Calculated properties

Calculations on the (H_i + Sr_Hf) complex in ordered Hf0.5Zr0.5O2 (Pc, no. 7) (polar orthorhombic phase, Hf and Zr in alternate (001) planes, charge -3, atom: O with 2 Zr at 2.04 to 2.23 Å, 1 Hf at 2.12 Å, 1 Sr at 2.36 Å and 2 O at 2.38 to 2.39 Å, 2.3 Å from the defect) with HSE06 ΔSCF on r2SCAN geometries (remark: such values missed their lab check) yield a ΔEB(O 1s) relative to the same site in the perfect lattice of -0.64 eV and a ΔEB(O 1s) relative to the perfect-crystal O site average of -0.88 eV.
With rev-vdW-DF2//r2SCAN+rVV10, we obtain for the etch reaction SrF2(s) + iPrOH(g) → SrF(OiPr)(g) + HF(g) of SrF2(s) (Fm-3m) (remark: only r2SCAN+rVV10 has a lab check's verdict) an overall ΔE per removed atom of 4.88 eV.